{"compound": "fluorine-terminated (0001) surface of α-quartz SiO2 (9.7 F atoms per nm²)", "system": "etch step (*O)2SiF2 + CF2(g) → (*O)SiF2-CF2-*O (CF2 inserting into the Si-O back bond), lateral cell size: 1.44 nm²", "method": "HSE06-D3(BJ)//r2SCAN+rVV10", "remark": "r2SCAN+rVV10 missed its lab check on barriers", "intrinsic activation barrier (referenced to the adsorbed reactants) [eV]": 0.83, "relative TS energy (separated reactants = 0) [eV]": 0.64, "backward barrier [eV]": 1.24, "largest energy rise from any state to a later one on the reaction profile (overall barrier) [eV]": 0.83}
{"compound": "reaction MoH2Cp2* + H* → MoHCp2* + H2* on Mo(110) precovered with 11.4 H per nm²", "system": "periodic surface cell of 1.75 square nanometres", "method": "harmonic transition-state theory on RPBE//rev-vdW-DF2", "remark": "an adsorbed state may be short-lived; the barrier may be far too high, as the path may not begin at the reactant's lowest pose; may be too fast, as any rise to the separated fragments isn't counted", "log10 of the forward rate constant in s⁻¹ at 200 °C, per site at unit coverages": -16.8, "log10 of the forward rate constant in s⁻¹ at 300 °C, per site at unit coverages": -11.4, "log10 of the forward rate constant in s⁻¹ at 400 °C, per site at unit coverages": -7.6}
{"compound": "the reaction N2* → 2 N* on Ru(0001) precovered with 5.9 NH per nm²", "system": "1.02 nm² cell", "method": "harmonic transition-state theory on rev-vdW-DF2", "remark": "this method missed its lab check on clean surfaces' barriers; the barrier may be too high, as the path starts above the reactants' lowest state", "log10 of the rate constant of the forward reaction in s⁻¹ at 200 °C": -8.0, "log10 of the rate constant of the forward reaction in s⁻¹ at 300 °C": -4.5, "log10 of the rate constant of the forward reaction in s⁻¹ at 400 °C": -2.1, "log₁₀(k_−1/s⁻¹), reverse step, per site with θ = 1 for each reacting adsorbate, T = 300 °C": -9.8, "base-10 logarithm of the reaction probability per incident gas molecule at 300 °C, if not blocked by the layer": -13.1}
{"compound": "fragmentation of CCHC* into surface-bound CHC and C on the silicon/titanium-terminated (131) plane of C54 TiSi2 (unit cell with a < b < c)", "method": "rev-vdW-DF2", "remark": "the barrier may be too low, as DFT didn't follow the whole path", "C···C distance in the TS, breaking bond [Å]": 2.12, "absolute value of the transition-state imaginary frequency, frozen slab [cm-1]": 296, "Bader charge on the adsorbate in the transition state (net) [e]": -3.59, "ZPE correction to the forward barrier [eV]": -0.09}
{"compound": "amorphous InGaZnO4 (cooled at 270 K/ps)", "system": "O atom (bonded to 2 In and 1 Ga; 2.42 Å from the defect) at interstitial H (charge -1; as H on metal; nearest metals In at 1.9 Å, In at 1.9 Å, Zn at 2.9 Å, Ga at 3.1 Å and Zn at 3.7 Å)", "method": "LAK on r2SCAN geometries", "remark": "such values missed their lab check; a learned potential made the glass; usually not the lowest form at this charge", "¹⁷O QCC (C_Q) [MHz]": 4.29}
{"compound": "2-atom Ti cluster on the bare α-Al2O3(0001) surface", "system": "putative global minimum, unreacted with the surface", "method": "rev-vdW-DF2", "remark": "the same calculation in r2SCAN+rVV10 missed its lab check; a cluster changed between flat and heaped in this method", "per-atom dissociation energy of the supported cluster into isolated adatoms [eV]": 0.47, "E_(N−1) + E1 − EN (adsorbed clusters and isolated adatom) [eV]": 0.93, "energy per atom relative to the bulk metal [eV]": 1.43, "cohesive energy per atom of the adsorbed cluster, including its bonding to the surface, vs. free atoms (positive = bound) [eV]": 3.95}
{"compound": "OH/H-terminated Si(100)-(2×1) (one of each per dimer, all OH on the same side of the dimer row)", "system": "C atom (in C4F5; bonded to 2 C, and to Si of the surface) of reacted hexafluorobutadiene (split into C4F5 (on Si) and F (on Si)), adsorbed at a surface density of 0.85 × 10¹⁴ per cm²", "method": "PBEsol ΔSCF on r2SCAN+rVV10 geometries", "remark": "not checked against measurements; other products may be lower", "core-level C 1s binding-energy shift (relative to C bonded to 2 C and F in gaseous C4F6) [eV]": -4.67}
{"compound": "pair of neutral B and Se atoms in vacuum", "system": "for the lowest-energy unrestricted determinant found", "method": "scalar-relativistic r2SCAN", "number of unpaired electrons (nα − nβ) at r = 0.8 Å": 1, "number of unpaired electrons (nα − nβ) at r = 0.9 Å": 1, "number of unpaired electrons (nα − nβ) at r = 1 Å": 1, "number of unpaired electrons (nα − nβ) at r = 1.1 Å": 1, "number of unpaired electrons (nα − nβ) at r = 1.2 Å": 1, "number of unpaired electrons (nα − nβ) at r = 1.3 Å": 1}
{"compound": "clean (110) surface of tungsten", "system": "reaction [C4H7O]* + Hf(NMe2)4 → NMe2* + [C4H7O]Hf(NMe2)3* (Hf(NMe2)4 = tetrakis(dimethylamido)hafnium) at a full inhibitor layer of butanal (bound by butanal → C4H7O* + ½ H2; 4.0 per nm²), less one molecule per cell,, 1.48 nm² supercell, gas pressure 10 Pa", "method": "transition-state theory on optB88-vdW//r2SCAN+rVV10", "remark": "not checked against measurements; with estimated vibrations", "base-10 logarithm of the unimolecular rate constant from the adsorbed state in s⁻¹ at 250 °C": -6.1}
{"compound": "bixbyite indium oxide", "space_group": "Ia-3", "system": "point defect Cu_In, charge -1, spin 1/2, on the In site with 6 O at a mean 2.19 Å, about C2 symmetry, nucleus: O with 3 In at 2.07 to 2.14 Å, 2.43 Å from the atom with the most spin, mean of 2 alike", "method": "hybrid DFT (HSE06)", "isotropic part of the ¹⁷O hyperfine tensor [MHz]": 2.84, "¹⁷O anisotropic hfi parameter (A∥ − a)/2 [MHz]": -0.52, "spin density integrated over the atom's Voronoi cell [electrons]": -0.003, "net p-electron spin within the atom's projector augmented-wave sphere [electrons]": -0.001}
{"compound": "free-standing HfO2 slab (parent phase: tetragonal P42/nmc, orientation: (001), cation layers: 12)", "system": "orientation given in the axes of a 3.6 × 3.6 × 5.2 Å cell, both faces clean", "method": "r2SCAN+rVV10", "remark": "not checked against measurements", "average bond length of 2-fold coordinated surface O [Å]": 2.01, "mean QTAIM charge of surface O with 2 nearest-neighbour cations [e]": -1.26, "average bond length of 3-fold coordinated surface O [Å]": 2.11, "mean QTAIM charge of surface O with 3 nearest-neighbour cations [e]": -1.32}
{"compound": "perovskite polymorph of SrTiO3", "system": "(111) film at +0.5% biaxial strain, space group Cc, pseudocubic axes a ≤ b ≤ c, single domain at 0 K and fixed strain", "method": "r2SCAN+rVV10 with PBEsol's Born charges and ε∞", "remark": "this method missed its lab check; functionals disagree on how polar it is; seems to include a switch that may be irreversible; the cell is polar, so this may be a frozen ferroelectric's response; its symmetry isn't settled; r2SCAN+rVV10 missed a lab check of how strain shifts anatase's soft mode; omits the quantum motion that keeps real SrTiO3 non-polar", "electric-field-induced polarisation at 1 MV/cm along the softer of the two film-normal directions [μC cm⁻²]": 33.37, "electrostatic energy density stored at 1 MV/cm in the dielectrically softer direction along the film normal [J/cm³]": 5.22}